{"formula": "Sc4Ir3Pt", "sg": "R-3m", "xc": "DFT-r2SCAN", "E_form [eV atom⁻¹]": -1.14}
{"formula": "Na2HgAuBr6", "sg": "P1", "xc": "DFT-HSE06", "theoretical E_g (direct) [eV]": 1.30}
{"formula": "La2CrO6", "sg": "C2/c", "xc": "r2SCAN + SOC", "hole-band spin splitting [meV]": 0.00, "VB spin-splitting coefficient α [eV Å]": 0.00, "CB spin splitting [meV]": 0.00, "spin-splitting coefficient α_CB [eV Å]": 0.00}
{"formula": "Rb3Ce3PuS8", "sg": "R-3m", "xc": "r2SCAN+rVV10", "E_form [eV atom⁻¹]": -2.06}
{"formula": "Al2TeO6", "sg": "P321", "xc": "DFT-r2SCAN", "2p-projected electron count per O site in the occupied bands": 5.1, "occupied O 2p band center relative to the valence band maximum [eV]": -2.78}
{"formula": "BaNi2Ge", "sg": "Pmmn", "xc": "DFT-r2SCAN", "remark": "metallic, and in good metals electrons carry most of the heat", "carrier thermal conductivity at room temperature according to the Wiedemann–Franz law [W m-1 K-1]": 37, "bulk/shear modulus ratio": 2.69, "speed of sound (longitudinal) [km s⁻¹]": 3.86, "speed of sound (transverse waves) [km s⁻¹]": 1.93, "average acoustic velocity [km s⁻¹]": 2.16, "Debye temp. [K]": 235, "κ_ph,min [W m-1 K-1]": 0.57}
{"formula": "CoRuAs4", "sg": "P2/m", "xc": "DFT-r2SCAN", "net magnetization [Bohr magnetons per atom]": 0.00}
{"formula": "V8Mn2Co", "sg": "C2/m", "xc": "DFT-r2SCAN", "D(E_F) [per eV per atom]": 0.67}
{"formula": "Co4NiPt4", "sg": "I4/mmm", "xc": "DFT-r2SCAN", "remark": "metallic, and in good metals electrons carry most of the heat", "bulk/shear modulus ratio": 2.74, "speed of sound (longitudinal) [km s⁻¹]": 4.76, "speed of sound (transverse waves) [km s⁻¹]": 2.36, "average acoustic velocity [km s⁻¹]": 2.65, "Debye temp. [K]": 335, "κ_ph,min [W m-1 K-1]": 0.95}
{"formula": "Mg4AuSn2", "sg": "Cmmm", "xc": "DFT-r2SCAN", "average volume per atom [A^3/atom]": 22.6}
{"formula": "CuMnO3F", "sg": "C2/m", "xc": "r2SCAN+U", "3d-projected local density of states at the Fermi level per eV per copper atom": 0.057, "3d-projected local density of states at the Fermi level per eV per manganese atom": 0.082, "2p-projected local density of states at the Fermi level per eV per oxygen atom": 0.14, "2p-projected local density of states at the Fermi level per eV per fluorine atom": 0.021}
{"formula": "Y2CoPt3Ga4", "sg": "P-4m2", "xc": "DFT-r2SCAN", "plasma energy [eV]": 3.56, "rms electron group velocity at E_F [×10⁵ m/s]": 3.92, "ρ_0λ product [×10⁻¹⁶ Ω m²]": 16.5, "minimum plasma energy ħω_p [eV]": 3.04, "highest plasma frequency ω_p in any direction [eV]": 3.79, "ρ × λ (best axis) [×10⁻¹⁶ Ω m²]": 14.1}
{"formula": "La2IrAgC", "sg": "P4/mmm", "xc": "DFT-r2SCAN", "plasma energy [eV]": 3.98, "rms electron group velocity at E_F [×10⁵ m/s]": 6.20, "ρ_0λ product [×10⁻¹⁶ Ω m²]": 19.8, "minimum plasma energy ħω_p [eV]": 3.74, "highest plasma frequency ω_p in any direction [eV]": 4.44, "ρ × λ (best axis) [×10⁻¹⁶ Ω m²]": 17.5}
{"formula": "Co3O3(PO4)", "sg": "R3m", "xc": "r2SCAN+U", "shear modulus of elasticity [GPa]": 53.4, "Young's modulus of elasticity [GPa]": 144, "Poisson ratio": 0.35, "D_calc [g/cm³]": 4.34, "bulk modulus −V(∂P/∂V) [GPa]": 154, "universal anisotropy index (5G_V/G_R + K_V/K_R − 6)": 0.85}
{"formula": "TiNi9In2", "sg": "P4/mmm", "xc": "DFT-r2SCAN", "width of the hyperbolic region [eV]": 0.00, "avg. Im ε_inter for λ from 800 to 2500 nm": 61}
{"formula": "monoclinic Gd2O3", "sg": "C2/m", "xc": "DFT-r2SCAN", "spacing between the uppermost valence band and the next one of like spin [eV]": 0.00}
{"formula": "SrCr2O7", "sg": "P4_2/nmc", "xc": "DFT-r2SCAN", "density of states effective mass for electrons [m₀]": 9.0, "effective conduction band density of states (300 K) [cm^-3]": 6.8e+20, "E_CB2 − E_CB1 [eV]": 0.00, "effective mass of a hole (m*_h) [m₀]": 32, "hole density-of-states effective mass [m₀]": 19, "N_v at room temperature [cm^-3]": 2.1e+21}
{"formula": "Nb3V3Pt2", "sg": "R32", "xc": "DFT-r2SCAN", "4d-projected local density of states at the Fermi level per eV per niobium atom": 0.63, "3d-projected local density of states at the Fermi level per eV per vanadium atom": 1.33, "5d-projected local density of states at the Fermi level per eV per platinum atom": 0.34}
{"formula": "MoFeSn", "sg": "F-43m", "xc": "r2SCAN shifted to the HSE06 gap", "n_∞": 5.58, "ε_∞": 31.1, "real part of the complex refractive index at 589 nm": 4.41, "direct absorption edge (α = 1 μm⁻¹) [eV]": 1.19, "theoretical E_onset − E_g [eV]": 0.62, "direct absorption edge (α = 10 μm⁻¹) [eV]": 1.49}
{"formula": "Sr2La4Bi3N2", "sg": "I4/mmm", "xc": "r2SCAN+rVV10", "plasma energy [eV]": 1.77, "rms electron group velocity at E_F [×10⁵ m/s]": 3.55, "ρ_0λ product [×10⁻¹⁶ Ω m²]": 59.8, "minimum plasma energy ħω_p [eV]": 0.47, "highest plasma frequency ω_p in any direction [eV]": 2.14, "ρ × λ (best axis) [×10⁻¹⁶ Ω m²]": 40.8}
{"formula": "YPu3O8", "sg": "R-3m", "xc": "r2SCAN+U", "unscreened intraband plasma energy [eV]": 1.12, "lowest bulk plasmon energy [eV]": 0.44, "threshold photon energy ħω_ib for interband absorption [eV]": 0.70, "width of the transparency window above the plasmon [eV]": 0.26, "total solar absorptance of an opaque surface [%]": 81, "luminous transmittance T_lum for a 10 nm thin film [%]": 73}
{"formula": "WAs2", "sg": "C2/m", "xc": "DFT-r2SCAN", "5d-projected local density of states at the Fermi level per eV per tungsten atom": 0.65, "4s-projected local density of states at the Fermi level per eV per arsenic atom": 0.031, "4p-projected local density of states at the Fermi level per eV per arsenic atom": 0.14}
{"formula": "BaYAgTe2S", "sg": "Cmcm", "xc": "r2SCAN+rVV10", "average Bader volume per Ag atom [Å3]": 20.8, "average Bader volume per Ba atom [Å3]": 27.2, "average Bader volume per Y atom [Å3]": 15.8, "average Bader volume per Te atom [Å3]": 41.2, "average Bader volume per S atom [Å3]": 27.8}
{"formula": "Pt2SnSb", "sg": "Pmma", "xc": "DFT-r2SCAN", "DOS(E_F) (with SOC) [per eV per atom]": 0.42}
{"formula": "LaMgB3O7", "sg": "Cmme", "xc": "DFT-r2SCAN", "average Bader volume per La atom [Å3]": 17.8, "average Bader volume per Mg atom [Å3]": 4.5, "average Bader volume per B atom [Å3]": 1.2, "average Bader volume per O atom [Å3]": 12.0}
{"formula": "BiMn2PaO8", "sg": "I-4m2", "xc": "r2SCAN+U", "net magnetization [Bohr magnetons per atom]": 0.00}
{"formula": "K2IrTa3O12", "sg": "R-3m", "xc": "DFT-r2SCAN", "DOS(E_F) (with SOC) [per eV per atom]": 0.15, "cohesive energy with SOC [eV atom⁻¹]": 5.92}
{"formula": "Cd2Ru2O7", "sg": "Fd-3m", "xc": "DFT-r2SCAN", "magnetic transition temperature (MFA) [K]": 193, "Weiss constant θ [K]": -527, "magnon band width [meV]": 119, "spin-wave velocity along the fastest direction [km s⁻¹]": 37}
{"formula": "Fe4Rh", "sg": "C2/m", "xc": "DFT-r2SCAN", "net magnetization [Bohr magnetons per atom]": 2.44, "observed": "Fe0.8Rh0.2 (alloy): saturation moment per atom = 2.42 μB"}
{"formula": "RbTlCO3", "sg": "C2/m", "xc": "DFT-r2SCAN", "electron band mass [m₀]": 1.10}
{"formula": "SrAg2Se2", "sg": "P-3m1", "xc": "r2SCAN + SOC", "band gap E_g including spin-orbit coupling (r2SCAN) [eV]": 0.93}
{"formula": "Ba3Cu3Ga8", "sg": "Immm", "xc": "DFT-r2SCAN", "D(E_F) [per eV per atom]": 0.26}